(100) face of MgO with no adsorbed species, one impact of a neutral 25 eV Ar atom, along the surface normal, aimed 0.1 Å off the outermost atom (O), line of flight 0.09 Å from O at the top and 0.10 Å from Mg 2.1 Å down from the top, substrate at 0 K, depths positive below the host's highest atom, negative above / r2SCAN molecular dynamics (remark: one trajectory, not a mean) / instantaneous penetration depth of the projectile at 59.8 fs -0.98 Å / instantaneous penetration depth of the projectile at 81.1 fs -1.62 Å / instantaneous penetration depth of the projectile at 98.6 fs -2.22 Å / instantaneous penetration depth of the projectile at 116.4 fs -2.87 Å / instantaneous penetration depth of the projectile at 131.4 fs -3.46 Å / instantaneous penetration depth of the projectile at 146.4 fs -4.07 Å
Si(100)-(2×1) surface with all dimers doubly occupied by F (one per dimer atom), one impact of a neutral 25 eV F atom, normal incidence aimed 1.31 Å from one Si and 0.63 Å from another, these lying 2.5 Å and 3.9 Å below the top respectively, slab at 0 K, host's highest atom as depth zero with negative values above it / r2SCAN molecular dynamics (remark: the slab is thin for this impact; one trajectory, not a mean) / instantaneous penetration depth of the projectile at 542.8 fs 3.03 Å
reconstructed bare β-Si3N4(0001), one impact of a neutral 25 eV Ne atom, normally incident, aimed 1.78 Å from N at depth 0.8 Å and 0.46 Å from Si at depth 1.9 Å, substrate temperature 0 K, depths relative to the highest substrate atom, negative above it / r2SCAN molecular dynamics (remark: one trajectory, not a mean) / instantaneous penetration depth of the projectile at 30.4 fs 0.89 Å / instantaneous penetration depth of the projectile at 39.2 fs 0.53 Å / instantaneous penetration depth of the projectile at 48 fs 0.08 Å / instantaneous penetration depth of the projectile at 57.5 fs -0.47 Å / instantaneous penetration depth of the projectile at 66.6 fs -1.06 Å / instantaneous penetration depth of the projectile at 75.5 fs -1.64 Å
clean Mo(110), one impact of a neutral 50 eV Ar atom, projectile launched 55° from the normal, aimed to miss one top-layer molybdenum atom by 1.28 Å and another by 1.59 Å, 0 K substrate, depths taken from the highest host atom, negative above it / r2SCAN molecular dynamics (remark: one trajectory, not a mean) / instantaneous penetration depth of the projectile at 104.7 fs -4.26 Å
(100) face of TiN with no adsorbed species, one impact of a neutral 25 eV F atom, perpendicular incidence, aimed at a spot 0.1 Å from the uppermost Ti, trajectory missing an Ti at 0.2 Å depth by 0.10 Å and an N at 2.2 Å depth by 0.10 Å, substrate temperature 0 K, depths below the highest host atom, negative above it / r2SCAN molecular dynamics (remark: one trajectory, not a mean) / instantaneous penetration depth of the projectile at 0.5 fs -2.91 Å / instantaneous penetration depth of the projectile at 4.2 fs -2.28 Å / instantaneous penetration depth of the projectile at 7.9 fs -1.65 Å / instantaneous penetration depth of the projectile at 12.5 fs -0.95 Å / instantaneous penetration depth of the projectile at 13.3 fs -0.90 Å / instantaneous penetration depth of the projectile at 21.5 fs -1.47 Å
adsorbate-free monoclinic HfO2(-111), one impact of a neutral 25 eV Ar atom, at 30° polar incidence onto a 0 K slab, trajectory passing 0.55 Å from Hf 1.2 Å below the top and 1.68 Å from O 0.6 Å below the top, depths measured from the host's highest atom, positive downward, negative above / r2SCAN molecular dynamics (remark: one trajectory, not a mean) / instantaneous penetration depth of the projectile at 37 fs -0.41 Å / instantaneous penetration depth of the projectile at 45.6 fs -0.95 Å / instantaneous penetration depth of the projectile at 54.2 fs -1.54 Å / instantaneous penetration depth of the projectile at 62.7 fs -2.13 Å / instantaneous penetration depth of the projectile at 71.1 fs -2.73 Å / instantaneous penetration depth of the projectile at 79.6 fs -3.32 Å
non-crystalline SiO2 with Si-CH3 groups at 4.1 per nm², one impact of a neutral 25 eV Kr atom, incidence angle 0° from the normal, closest approach of the incident line 0.98 Å to H 1.2 Å up and 1.54 Å to H 1.4 Å up from the top, substrate temperature 0 K, depths taken below the uppermost host atom, with negative values above it / r2SCAN molecular dynamics (remark: one trajectory, not a mean; a learned potential made the glass) / instantaneous penetration depth of the projectile at 1.3 fs -4.13 Å / instantaneous penetration depth of the projectile at 10.3 fs -3.44 Å / instantaneous penetration depth of the projectile at 19.3 fs -2.77 Å / instantaneous penetration depth of the projectile at 28.3 fs -2.15 Å / instantaneous penetration depth of the projectile at 35.8 fs -1.67 Å / instantaneous penetration depth of the projectile at 38.8 fs -1.50 Å
(100)-oriented Si0.5Ge0.5 (2×1 surface reconstruction, termination of 1 Cl/dimer atom), one impact of a neutral 50 eV Ar atom, tilted 55° from normal incidence, impact parameter 1.64 Å relative to Cl 2.0 Å above the top and 1.44 Å relative to Cl 1.9 Å above the top, 0 K, depth referenced to the highest host atom (negative above) / r2SCAN molecular dynamics (remark: one trajectory, not a mean) / instantaneous penetration depth of the projectile at 106.4 fs -4.90 Å
GaN(0001) with three Cl for every four top Ga atoms, one impact of a neutral 15 eV Ar atom, along the normal, aimed 0.1 Å from the highest Ga atom, closest distance of the line 1.78 Å to Cl 1.8 Å above the top and 1.85 Å to Cl 1.8 Å above the top, with the slab at 0 K, depths taken from the host's highest atom, positive beneath, negative above / r2SCAN molecular dynamics (remark: one trajectory, not a mean) / instantaneous penetration depth of the projectile at 46.9 fs -1.93 Å / instantaneous penetration depth of the projectile at 63.7 fs -1.52 Å / instantaneous penetration depth of the projectile at 142.3 fs -1.93 Å / instantaneous penetration depth of the projectile at 206.8 fs -2.56 Å / instantaneous penetration depth of the projectile at 293.8 fs -4.22 Å / instantaneous penetration depth of the projectile at 344.4 fs -5.50 Å
clean Ru(0001), one impact of a neutral 25 eV H atom, target at 0 K, bombarded at normal incidence, line of incidence 0.77 Å from Ru in the surface plane and 1.30 Å from Ru 2.0 Å beneath it, depth zero at the highest host atom, negative on the vacuum side / r2SCAN molecular dynamics (remark: one trajectory, not a mean; leaves out the loss to the electrons, which may be larger) / instantaneous penetration depth of the projectile at 5.7 fs 0.55 Å / instantaneous penetration depth of the projectile at 6.6 fs 0.95 Å / instantaneous penetration depth of the projectile at 7.7 fs 1.25 Å / instantaneous penetration depth of the projectile at 7.8 fs 1.22 Å / instantaneous penetration depth of the projectile at 9.8 fs 0.12 Å / instantaneous penetration depth of the projectile at 11.7 fs -1.06 Å